Calculated properties

Task: estimate the r²SCAN result for a Zn atom (bonded to 4 O; 3.97 Å from the defect) at an O vacancy (charge 0; the missing O was bonded to 1 Ga and 2 Zn; nearest metals Zn at 1.7 Å, Ga at 1.9 Å, Zn at 2.5 Å, Zn at 3.3 Å and Ga at 3.8 Å) in InGaZnO<sub>4</sub> in a low-density amorphous state at 5.53 g/cm³ (remark: such values missed their lab check; a learned potential made the glass; it may ionize in a larger cell).
Answer: quadrupole coupling C_Q of ⁶⁷Zn -20.8 MHz and field-gradient asymmetry η 0.16